Simulation summary

ordered Sr2PCl0.5Br0.5 (P2/m, #10) was studied in hybrid DFT (HSE06), where its Voigt–Reuss–Hill shear modulus equals 19.52 GPa, its polycrystalline Young's modulus (Hill) equals 48.63 GPa, its νH equals 0.246, its longitudinal wave velocity of the polycrystalline aggregate equals 4.062 km s⁻¹, its vt (polycrystal) equals 2.358 km s⁻¹ and its ΘD (elastic) equals 247.4 K.

Within EAM (force field), intermetallic Co5Pd4Ni (P3m1, #156) is found to have a Voigt–Reuss–Hill shear modulus of 56.04 GPa, a polycrystalline Young's modulus (Hill) of 151.7 GPa, an elastic stiffness constant C11 of 263.3 GPa, an elastic stiffness constant C12 of 154.6 GPa, an elastic stiffness constant C13 of 115.4 GPa and an elastic stiffness constant C33 of 261.3 GPa.